DFT results

NaEu(SO4)2 [#11] by r²SCAN -> magnetisation 0.45 T